DFT results

r2SCAN run on Ag2 As3 O12 Tl1 Zn2 in I41/acd, No. 142 finished: total magnetic moment per atom = 0.00 μB/atom
r2SCAN+rVV10 run on Cs2 H52 Mg25 in I-42m, No. 121 finished: calculated bandgap energy = 3.13 eV
r2SCAN run on La4 Sb5 in P-43m, No. 215, spin polarization neglected finished: mean atomic volume = 35.1 Å³ per atom
r2SCAN run on Mg1 Ta1 Zn6 in Fm-3m, No. 225 finished: volumetric mass density = 8.20 g/cm3, ΔE vs. competing phases = 37 meV atom⁻¹, E_coh per atom = 2.39 eV/atom, density of states at the Fermi level = 0.14 per eV per atom
r2SCAN run on Ag7Hg(AsO4)(SO4)Te2 in P21, (001) surface finished: ionisation energy = 6.18 eV
HSE06 run on SrCu2GeSe4 in P3121 finished: calculated bandgap energy = 1.69 eV
r2SCAN+rVV10 run on HoErTaB6 in P6mm finished: bulk modulus B0 = 220 GPa
r2SCAN run on LiAlC in F-43m finished: mean atomic volume = 9.8 Å³ per atom
r2SCAN run on cupric selenate (CuSeO4) in P-1, No. 2 finished: mean atomic volume = 13.9 Å³ per atom
r2SCAN run on magnesium boronitride (Mg3BN3) in P4/mmm, No. 123, (110) surface plane finished: E_surf = 0.82 J/m2
an optimally tuned hybrid with spin-orbit coupling run on Ba1 H2 S4 in P21, No. 4 finished: calculated bandgap energy = 3.39 eV
LDA run on Pt3 Rh6 Se16 in P2/m, No. 10, compare: mixture finished: LDA equilibrium volume = 19.07 Å³ per atom, energy of formation ΔEf (DFT-LDA) = -0.404 eV/atom